DFT results

Crystal & Symmetry & System & Functional & Remark & Result \\
\hline
MnZnOTe & P3m1 & -1% isotropic strain within the (0001) plane & CHGNet 0.3.0 (machine-learned potential) & doubtful: it relaxed to a cell whose proportions differ from the given one's by over 8% & strain energy E$_{s}$ 1.261 meV per atom; mean in-plane stress (negative in compression) -0.828 GPa \\
Ag$_{2}$PbAsI & P3m1 & +1.5% isotropic strain within the (0001) plane & PBE & - & strain energy E$_{s}$ 2.222 meV per atom; mean in-plane stress (negative in compression) 0.838 GPa \\
ordered Sc$_{0.8}$In$_{0.2}$N & C2/m & uniaxially strained by +2% along [100], zero transverse strain & PBEsol & - & strain energy E$_{s}$ 5.499 meV per atom; σ (uniaxial, tension positive) 7.892 GPa \\
Cu$_{2}$CdSnO$_{4}$ (copper cadmium tin oxide) & P$\bar{3}$m1 & (0001)-plane biaxial strain: +3.6%, cell clamped out of plane & PET-OMat-S (machine-learned potential) & - & strain energy E$_{s}$ 19.15 meV per atom; mean in-plane stress (negative in compression) 5.138 GPa \\